Simulation summary

crystal	symmetry	functional	remark	result
WNi8	I4/mmm	MACE-MPA-0 (machine-learned potential)	-	elastic constant C44 127.8 GPa; Poisson's ratio (Hill average) 0.304; longitudinal speed of sound in a polycrystal 5.645 km/s; transverse speed of sound in a polycrystal 2.993 km/s; elastic Debye temperature 442.8 K
rhombohedral Ga5PAsSb3	#160	PET-OMat-S (machine-learned potential)	-	elastic constant C44 27.60 GPa; Poisson's ratio (Hill average) 0.247; Vickers hardness (empirical estimate) 4.650 GPa; longitudinal speed of sound in a polycrystal 4.256 km/s; transverse speed of sound in a polycrystal 2.467 km/s; elastic Debye temperature 272.0 K
trigonal Be2HgZnSe4	#156	PET-OMat-S+D3(BJ) (machine-learned potential)	-	elastic constant C44 15.79 GPa; Poisson's ratio (Hill average) 0.331; longitudinal speed of sound in a polycrystal 4.009 km/s; transverse speed of sound in a polycrystal 2.017 km/s; elastic Debye temperature 243.9 K
rhombohedral Cd2Hg2ZnSe5	#160	Stillinger-Weber (force field)	-	elastic constant C44 19.95 GPa; Poisson's ratio (Hill average) 0.308; longitudinal speed of sound in a polycrystal 3.607 km/s; transverse speed of sound in a polycrystal 1.901 km/s; elastic Debye temperature 211.6 K
rhombohedral NaAgF6	#148	SevenNet-l3i5 (machine-learned potential)	-	elastic constant C44 10.35 GPa; Poisson's ratio (Hill average) 0.297; longitudinal speed of sound in a polycrystal 2.175 km/s; transverse speed of sound in a polycrystal 1.169 km/s; elastic Debye temperature 158.5 K
Mg5Y3	I4/mmm	PET-OMAD-S (machine-learned potential)	-	elastic constant C44 37.09 GPa; Poisson's ratio (Hill average) 0.292; longitudinal speed of sound in a polycrystal 4.509 km/s; transverse speed of sound in a polycrystal 2.444 km/s; elastic Debye temperature 276.4 K
tetragonal LaPdPb2Si	#107	PET-MAD-S 1.6 (machine-learned potential)	-	elastic constant C44 17.24 GPa; Poisson's ratio (Hill average) 0.398; longitudinal speed of sound in a polycrystal 3.232 km/s; transverse speed of sound in a polycrystal 1.331 km/s; elastic Debye temperature 154.2 K
BeZnGe2As4	I-4	SevenNet-l3i5+D3(BJ) (machine-learned potential)	-	elastic constant C44 32.01 GPa; Poisson's ratio (Hill average) 0.346; longitudinal speed of sound in a polycrystal 4.599 km/s; transverse speed of sound in a polycrystal 2.230 km/s; elastic Debye temperature 270.2 K
chalcopyrite AgAlSe2	-	r2SCAN meta-GGA	-	elastic constant C44 21.46 GPa; Poisson's ratio (Hill average) 0.365; longitudinal speed of sound in a polycrystal 4.102 km/s; transverse speed of sound in a polycrystal 1.893 km/s; elastic Debye temperature 218.4 K
tetragonal Zr2NbRh	#123	MACE-MPA-0 (machine-learned potential)	doubtful: the cell is unstable against strain in DFT	elastic constant C44 33.01 GPa; Poisson's ratio (Hill average) 0.369; longitudinal speed of sound in a polycrystal 4.847 km/s; transverse speed of sound in a polycrystal 2.211 km/s; elastic Debye temperature 277.4 K
rhombohedral TiMo2Nb3C3	#146	MACE-MPA-0 (machine-learned potential)	-	elastic constant C44 54.03 GPa; Poisson's ratio (Hill average) 0.350; longitudinal speed of sound in a polycrystal 6.617 km/s; transverse speed of sound in a polycrystal 3.175 km/s; elastic Debye temperature 449.3 K
tetragonal Mn4Fe3Ni	#123	MEAM (force field)	-	elastic constant C44 103.8 GPa; Poisson's ratio (Hill average) 0.338; longitudinal speed of sound in a polycrystal 5.437 km/s; transverse speed of sound in a polycrystal 2.693 km/s; elastic Debye temperature 393.8 K